Computed values

We ran DFT (PBE) on Ga₂Co₃Mn₃ in #166 (+1.2% biaxial strain in the (0001) plane) (remark: doubtful) and found that its total magnetic moment per atom is 0.3 Bohr magnetons per atom.
We ran TPSS on Cr₂Hf₄CN in #164 and found that its total magnetic moment per atom is 0.6 Bohr magnetons per atom.
We ran DFT (r2SCAN) on SrCaRu2O6 in I-42m (-2.4% biaxial strain in the (001) plane) and found that its total magnetic moment per atom is 0.4 Bohr magnetons per atom.
We ran DFT (PBEsol) on PdCo₄Fe₅ in #83 and found that its total magnetic moment per atom is 2.1 Bohr magnetons per atom.
When Ta2VCrNi2 in Amm2 is calculated with DFT (PBE), the total magnetic moment per atom is 0.0 Bohr magnetons per atom.
We ran DFT (PBE) on CdCu₂GeO₄ in #164 (on the lattice of Cu2PbGeO4) and found that its total magnetic moment per atom is 0.1 Bohr magnetons per atom.
We ran LAK on Ni₂SeO in #123 (remark: doubtful) and found that its total magnetic moment per atom is 0.9 Bohr magnetons per atom.
When Fe₃Pt in #123 (on the lattice of MnFe3) is calculated with DFT (r2SCAN), the total magnetic moment per atom is 2.2 Bohr magnetons per atom. Experiment gives unstrained Fe3Pt (Cu3Au (L1_2) type, ordered, Pm-3m) a saturation moment per atom of 2.2 μB (extrapolated to 0 K, magnetization).